BeCa$_{17}$Sr$_9$O$_{27}$ (space group R3m) was studied in DFT (r2SCAN), where its density equals 3.97 g/cm³, its energy above competing phases equals 70 meV/atom and its cohesive energy equals 5.51 eV/atom.
Fe$_2$CaB$_6$ (space group Immm) (no spin) was studied in DFT (r2SCAN), where its density equals 4.58 g/cm³, its cohesive energy equals 5.71 eV/atom and its states at Fermi level equals 0.43 per eV per atom.
MgC20N2F28 (space group P-1) was studied in r2SCAN+rVV10, where its density equals 2.39 g/cm³, its energy above competing phases equals 309 meV/atom and its cohesive energy equals 4.95 eV/atom.
Within DFT (r2SCAN), Zn$_3$Rb$_2$O$_4$ (space group C2/c) is found to have a density of 5.14 g/cm³, an energy above competing phases of -29 meV/atom and a cohesive energy of 3.46 eV/atom.
Within DFT (r2SCAN), GdTlK$_2$I$_6$ (space group C2) is found to have a density of 4.08 g/cm³, an energy above competing phases of 10 meV/atom and a cohesive energy of 3.01 eV/atom.
Cd₂RhPr (space group Cmcm) was studied in DFT (r2SCAN), where its density equals 8.73 g/cm³ and its states at Fermi level equals 0.569 per eV per atom.
MgZr(BO3)2 (space group R-3) was studied in r2SCAN+rVV10, where its density equals 3.96 g/cm³, its energy above competing phases equals 15 meV/atom and its cohesive energy equals 6.81 eV/atom.
Within DFT (r2SCAN), SrGeSe$_2$ (space group Pmc2$_1$) is found to have a density of 5.01 g/cm³, an energy above competing phases of 50 meV/atom and a cohesive energy of 3.96 eV/atom.
Within DFT (r2SCAN), AlTiHf (space group P6$_3$/mmc) is found to have a density of 7.75 g/cm³, an energy above competing phases of 19 meV/atom, a cohesive energy of 5.22 eV/atom and a states at Fermi level of 0.86 per eV per atom.
Ba13Nb14O42 (space group P-1) was studied in DFT (r2SCAN), where its density equals 6.53 g/cm³, its energy above competing phases equals 0 meV/atom, its cohesive energy equals 6.54 eV/atom and its states at Fermi level equals 0.24 per eV per atom.
Within DFT (r2SCAN), Sc2Mn3Co (space group Cmcm) is found to have a density of 5.54 g/cm³, an energy above competing phases of 33 meV/atom, a cohesive energy of 3.90 eV/atom and a states at Fermi level of 0.65 per eV per atom.
CaNaBN$_2$ (space group Pnma) was studied in DFT (r2SCAN), where its density equals 2.33 g/cm³, its energy above competing phases equals -4 meV/atom and its cohesive energy equals 4.88 eV/atom.